Computed values

[r²SCAN] ZrNi5Si [P4/mmm], neutral Ni-on-Si antisite, 28-atom cell: average outward displacement of the defect's nearest neighbors = 0.029 angstrom, largest displacement of a host atom = 0.030 angstrom
[r²SCAN] Zn7S6Te [#160], neutral tellurium-on-zinc antisite (site 7 of 7), supercell size: 42 atoms: average outward displacement of the defect's nearest neighbors = 0.248 angstrom, largest displacement of a host atom = 0.815 angstrom
[r²SCAN] Cu2In [#227], neutral copper vacancy, supercell size: 24 atoms: average outward displacement of the defect's nearest neighbors = -0.028 angstrom, largest displacement of a host atom = 0.031 angstrom
[r²SCAN] Pb4Sn4SeTe7 [Cm], neutral Pb vacancy (site 2 of 4), 48-atom cell: average outward displacement of the defect's nearest neighbors = 0.108 angstrom, largest displacement of a host atom = 0.141 angstrom
[GGA-PBEsol] Ga4AlSb5 [#8], neutral antimony vacancy (site 4 of 5), supercell size: 30 atoms: average outward displacement of the defect's nearest neighbors = -0.512 angstrom, largest displacement of a host atom = 0.778 angstrom
[r2SCAN+D3(BJ)] PtSeTe [#164], neutral tellurium-on-selenium antisite, supercell size: 24 atoms: average outward displacement of the defect's nearest neighbors = 0.044 angstrom, largest displacement of a host atom = 0.131 angstrom
[r²SCAN] Rb2SiH5F [#107], neutral fluorine vacancy, supercell size: 36 atoms: average outward displacement of the defect's nearest neighbors = -0.106 angstrom, largest displacement of a host atom = 0.117 angstrom
[r²SCAN] SrZnC2N4 [#11], neutral zinc vacancy, supercell size: 32 atoms: average outward displacement of the defect's nearest neighbors = 0.203 angstrom, largest displacement of a host atom = 0.245 angstrom
[r²SCAN] Rb2SeF4Br2 [#139], neutral bromine vacancy, supercell size: 36 atoms: average outward displacement of the defect's nearest neighbors = -0.169 angstrom, largest displacement of a host atom = 0.169 angstrom
[r²SCAN] V2W3CN4 [#156], neutral tungsten vacancy (site 3 of 3), supercell size: 40 atoms: average outward displacement of the defect's nearest neighbors = 0.041 angstrom, largest displacement of a host atom = 0.104 angstrom
[r²SCAN] SnSi13 [#119], neutral silicon vacancy (site 3 of 7), supercell size: 28 atoms: average outward displacement of the defect's nearest neighbors = -0.161 angstrom, largest displacement of a host atom = 1.101 angstrom
[r²SCAN] TaNb4VN6 [#146], neutral tantalum vacancy, supercell size: 48 atoms: average outward displacement of the defect's nearest neighbors = 0.082 angstrom, largest displacement of a host atom = 0.090 angstrom
[r²SCAN] Sc3TiN4 [#65], neutral scandium vacancy (site 2 of 2), supercell size: 32 atoms: average outward displacement of the defect's nearest neighbors = 0.091 angstrom, largest displacement of a host atom = 0.165 angstrom
[r²SCAN] Ca4Ag3Ge [#166], neutral silver vacancy (next to 6 Ag and 8 Ca), supercell size: 32 atoms: average outward displacement of the defect's nearest neighbors = 0.012 angstrom, largest displacement of a host atom = 0.053 angstrom
[GGA-PBEsol] Ti5VAlC3 [#160], neutral titanium-on-vanadium antisite, supercell size: 40 atoms: average outward displacement of the defect's nearest neighbors = 0.025 angstrom, largest displacement of a host atom = 0.227 angstrom
[r²SCAN] In5AlN2As4 [#156], neutral indium vacancy (site 4 of 5), supercell size: 36 atoms: average outward displacement of the defect's nearest neighbors = -0.448 angstrom, largest displacement of a host atom = 0.479 angstrom